Formula  Symmetry  Functional  Electron effective mass for density of states calculations [m_0]  Smallest principal value of the conduction-band effective mass tensor [m_0]  Effective electron mass m_n* in the direction of largest mass [m_0]  Energy separation to the next conduction band at the CBM [eV]  Hole density-of-states effective mass [m_0]  m_h* along the lightest direction [m_0]  observed
defect chalcopyrite cadmium indium selenide  I-4  r2SCAN+rVV10  0.15  0.14  0.18  1.81  1.68  0.75  CdIn2Se4 (phase not stated): electron mass = 0.15 m_e (approximate, thermoelectric power)
C5H4  C2/m  r2SCAN+rVV10  0.90  0.36  1.88  1.97  1.25  0.23  -
chalcostibite-type copper antimony diselenide  -  r2SCAN+rVV10  1.38  0.35  0.73  0.00  3.12  1.45  -
Ge3As2Te6  R-3m  r2SCAN+rVV10  0.75  0.09  0.45  0.28  0.28  0.14  -